DFT results

formula & space group & case & theory & remark & result \\
\hline
AlN & P42/mnm & Ga substituting for Al, 1 in 32 & BEEF-vdW & - & ΔE_sub 2.0 eV \\
AgRbO2 & #15 & - & MACE-MPA-0+D3(BJ) (machine-learned potential) & doubtful: it relaxed to a cell whose proportions differ from the given one's by over 8% & cell volume per atom 22 Å^3/atom \\
AlInS3 & #36 & - & HSE06+D3 & - & cell volume per atom 22 Å^3/atom \\
Zn3NiSc2 & #166 & - & TM & - & density of electronic states g(E) within roughly 0.4 eV on either side of the Fermi level 0.809 states/eV per atom \\
tetragonal WNiSr2O6 & - & Cu_Ni, 1 in 4 & r2SCAN meta-GGA & doubtful: the cell's symmetry or starting geometry may have kept it from a lower structure & a 5.588 Å; c 7.891 Å \\
CdZn2SSe2 & I-4m2 & (100) surface, 6.0 Å film & HISS & - & valence band maximum below the vacuum level 6.5 eV \\
Pd2Mo & #139 & neutral Vac_Mo, 27-atom cell & r2SCAN meta-GGA & - & mean outward NN displacement Δr around the defect -0.012 Å; largest atomic shift in the host crystal 0.054 Å \\
Ge3Se4 & C2/m & (010) surface, 5.6 Å film & DFT (PBEsol) & - & calculated band gap Eg 0.0 eV \\